DFT results

r²SCAN gives a Zn atom (bonded to 4 O; 3.93 Å from the defect) (the lower in coupling of 2 such) at an O vacancy holding one H (charge +1; as H on metal; the missing O was bonded to 1 In, 1 Ga and 2 Zn; nearest metals Zn at 1.6 Å, In at 2.2 Å, Zn at 2.6 Å, Ga at 3.1 Å and In at 3.4 Å) in InGaZnO$_{4}$ (amorphous, quench rate = 270 K/ps) (remark: such values missed their lab check; a learned potential made the glass; includes a lasting rearrangement of the glass) a quadrupole coupling C_Q of ⁶⁷Zn of 15.7 MHz and a field-gradient asymmetry η of 0.59.